{"compound": "Li2MnZrSe4", "space_group": "P2/m, monoclinic", "system": "neutral missing Mn atom, 32-site supercell, all Δμ = 0 relative to the elemental phases", "method": "vdW-DF2", "remark": "not the ground state; doubtful: it includes the strain energy of another functional's geometry", "defect formation enthalpy ΔH_f [eV]": 1.0}
{"compound": "(11-20) Sc2Ir3Zn surface", "space_group": "P-3m1, trigonal", "system": "13.3 Å thick film", "method": "DFT-HSE06", "calculated energy gap [eV]": 0.0}
{"compound": "(010) CsAsH2 surface", "space_group": "Cm, monoclinic", "system": "14.8 Å thick film", "method": "SCAN+rVV10", "conduction band minimum below the vacuum level [eV]": 1.4}
{"compound": "InFeB2O6", "space_group": "R-3, rhombohedral", "method": "DFT-r2SCAN", "remark": "not the ground state", "calculated largest energy gap near the Fermi level [eV]": 1.710, "calculated E_LUMO − E_HOMO [eV]": 1.710}